Simulation summary

When Zn3B7O13Cl (F-43c) is calculated with r2SCAN, the field gradient Vzz (Zn) is 12.3 ×10²¹ V/m², the field gradient's asymmetry (Zn) is 0.00, the quadrupole coupling size (Zn) is 36.4 MHz, the highest NQR line (Zn) is 10.9 MHz and the field gradient Vzz (Cl) is 0.00 ×10²¹ V/m². We ran r2SCAN on Ce1 Hf7 O16 (No. 2) and found that its field gradient Vzz (Ce) is 11.6 ×10²¹ V/m² and its field gradient's asymmetry (Ce) is 0.52. When Ba1 C1 Cl1 N1 S1 (No. 11) is calculated with r2SCAN, the field gradient Vzz (Ba) is -5.51 ×10²¹ V/m², the field gradient's asymmetry (Ba) is 0.69, the quadrupole coupling size (Ba) is 31.4 MHz, the highest NQR line (Ba) is 16.9 MHz, the field gradient Vzz (C) is -3.55 ×10²¹ V/m² and the field gradient's asymmetry (C) is 0.19. We ran r2SCAN on ordered AgHg0.5Zn0.5F3 (No. 14) and found that its field gradient Vzz (Ag) is -3.42 ×10²¹ V/m², its field gradient's asymmetry (Ag) is 0.73, its field gradient Vzz (Zn) is -0.45 ×10²¹ V/m², its field gradient's asymmetry (Zn) is 0.65, its quadrupole coupling size (Zn) is 1.34 MHz and its highest NQR line (Zn) is 0.375 MHz. When Nb1 P2 S8 (No. 118) is calculated with r2SCAN, the field gradient Vzz (Nb) is 4.26 ×10²¹ V/m², the field gradient's asymmetry (Nb) is 0.54, the quadrupole coupling size (Nb) is 33.0 MHz, the highest NQR line (Nb) is 5.37 MHz, the field gradient Vzz (P) is -4.00 ×10²¹ V/m² and the field gradient's asymmetry (P) is 0.63. When La2MgH8 (Immm) is calculated with r2SCAN, the field gradient Vzz (La) is -4.61 ×10²¹ V/m², the field gradient's asymmetry (La) is 0.89, the quadrupole coupling size (La) is 22.9 MHz, the highest NQR line (La) is 4.49 MHz, the field gradient Vzz (Mg) is 2.10 ×10²¹ V/m² and the field gradient's asymmetry (Mg) is 0.25. When B2 Mg1 O16 S4 (No. 15) is calculated with r2SCAN, the field gradient Vzz (Mg) is -0.80 ×10²¹ V/m², the field gradient's asymmetry (Mg) is 0.47, the quadrupole coupling size (Mg) is 3.84 MHz, the highest NQR line (Mg) is 1.11 MHz, the field gradient Vzz (B) is 0.37 ×10²¹ V/m² and the field gradient's asymmetry (B) is 0.45. We ran r2SCAN on Ce2 Eu1 F4 S2 (No. 139) and found that its field gradient Vzz (Eu) is -2.59 ×10²¹ V/m², its field gradient's asymmetry (Eu) is 0.20, its quadrupole coupling size (Eu) is 56.6 MHz, its highest NQR line (Eu) is 16.8 MHz, its field gradient Vzz (S) is -2.39 ×10²¹ V/m² and its field gradient's asymmetry (S) is 0.11. When La2CoPN (P21/m) is calculated with r2SCAN, the field gradient Vzz (Co) is 3.71 ×10²¹ V/m², the field gradient's asymmetry (Co) is 0.39, the quadrupole coupling size (Co) is 37.7 MHz, the highest NQR line (Co) is 7.95 MHz, the field gradient Vzz (P) is 1.05 ×10²¹ V/m² and the field gradient's asymmetry (P) is 0.68. When B2 Cu1 Zr2 (No. 65) is calculated with r2SCAN, the field gradient Vzz (Zr) is 1.76 ×10²¹ V/m², the field gradient's asymmetry (Zr) is 0.97, the quadrupole coupling size (Zr) is 7.50 MHz, the highest NQR line (Zr) is 1.99 MHz, the field gradient Vzz (Cu) is -3.58 ×10²¹ V/m² and the field gradient's asymmetry (Cu) is 0.34. We ran r2SCAN+rVV10 on SrPb2Br6 (R-3m) and found that its field gradient Vzz (Sr) is 2.33 ×10²¹ V/m², its field gradient's asymmetry (Sr) is 0.00, its quadrupole coupling size (Sr) is 17.2 MHz, its highest NQR line (Sr) is 2.86 MHz, its field gradient Vzz (Pb) is 7.16 ×10²¹ V/m² and its field gradient's asymmetry (Pb) is 0.00. We ran r2SCAN on ordered MgSiAs0.5P1.5 (No. 5) and found that its field gradient Vzz (As) is -16.9 ×10²¹ V/m², its field gradient's asymmetry (As) is 0.87, its quadrupole coupling size (As) is 127 MHz and its highest NQR line (As) is 71.0 MHz.